First-principles data

| crystal | case | theory | remark | result |
|---|---|---|---|---|
| interstitial H in amorphous In-Hf-Zn-O with an In:Hf:Zn atomic ratio of 3:1:2 | sample #4 (145 atoms), Fermi level at the CBM, relative to ½H<sub>2</sub> | HISS | a learned potential made the glass; not checked against measurements | formation energy at the most stable site (charge +1) -0.49 eV; formation energy at the most stable site (charge -1, counting only the hydride at -1) -0.12 eV |
| H at an interstitial site in amorphous In-W oxide (In:W = 14:1 at. ratio) | sample #1 (156 atoms), Fermi level at the CBM, relative to ½H<sub>2</sub> | DD-PBE0 | a learned potential made the glass; not checked against measurements; includes a lasting rearrangement of the glass | formation energy at the most stable site (charge -1, as a hydroxyl beside two trapped electrons) 0.10 eV |
| H at an interstitial site in amorphous In-Sn oxide (In:Sn = 5:1 at. ratio) | sample #5 (155 atoms), Fermi level at the CBM, relative to ½H<sub>2</sub> | r2SCAN | a learned potential made the glass; not checked against measurements | formation energy at the most stable site (charge +1) -1.77 eV; formation energy at the most stable site (charge -1, counting only the hydride at -1) 1.75 eV; formation energy at the most stable site (charge -1, as a hydroxyl beside two trapped electrons) 1.02 eV |
| interstitial H in amorphous Sn-Zn oxide (Sn:Zn = 1:1) | 155-atom sample no. 5, Fermi level at the conduction band minimum, against ½H2 | HISS | a learned potential made the glass; not checked against measurements; includes a lasting rearrangement of the glass | formation energy at the most stable site (charge -1, as a hydroxyl beside two trapped electrons) -0.02 eV |